| Formula | System | Functional | Remark | Hirshfeld charge of the Sb atom (in the third atomic layer (between the dimer rows)) [e] | Hirshfeld charge of the Sb atom (in the third atomic layer (under a dimer row)) [e] | Hirshfeld charge of the Sb atom (in the fourth atomic layer (between the dimer rows)) [e] | Hirshfeld charge of the Sb atom (in the fourth atomic layer (under a dimer row)) [e] | Hirshfeld charge of the Sb atom (in the sixth atomic layer) [e] | Hirshfeld charge of the Sb atom (in the ninth atomic layer) [e] |
|---|---|---|---|---|---|---|---|---|---|
| (001)-oriented silicon strained +1.5% in plane, with its 2×1 surface capped by hydrogen | neutral Sb atom on Si's site, computational cell spanning 2.44 nm^2 | r²SCAN+rVV10 | a state is metallic, and so sensitive to the k-mesh | 0.14 | 0.13 | 0.14 | 0.13 | 0.14 | 0.14 |